a 6-atom Ni cluster on bare CoSi2(111), ending in a Si-Co-Si trilayer, lowest heaped or upright form / r²SCAN+rVV10 / d_min(Ni-Ni) in the cluster 2.27 angstrom / d_min to surface Si 2.22 angstrom / total Bader charge of the cluster -1.15 e / net Hirshfeld spin moment of the cluster 2.7 μ_B / adhesion energy relative to the free cluster frozen in its supported geometry (positive = bound) 16.60 eV
RuO2(110)-supported Ni_2 cluster (bare support), energetically preferred 3D or upright adsorption geometry / PBEsol (remark: the slab's magnetism may be an artefact) / d_min(Ni-Ni) in the cluster 2.13 angstrom / d_min to surface O 1.84 angstrom / total Bader charge of the cluster 0.61 e / net Hirshfeld spin moment of the cluster 1.8 μ_B / adhesion energy relative to the free cluster frozen in its supported geometry (positive = bound) 2.87 eV
Ni_n (n = 3) on O-precovered Mo(110) (½ ML O in threefold hollows, 2×1 periodicity), lowest-energy isomer located, incl. any surface reaction / r²SCAN+rVV10 (remark: it reacts with the surface, and a lower structure may well be missing) / d_min(Ni-Ni) in the cluster 2.28 angstrom / d_min to surface O 1.84 angstrom / total Bader charge of the cluster 0.09 e / net Hirshfeld spin moment of the cluster 1.1 μ_B / adhesion energy relative to the free cluster frozen in its supported geometry (positive = bound) 8.14 eV